SbTe2 [P-3m1] was studied in vdW-DF-cx, where its E_form equals -0.04 eV atom⁻¹.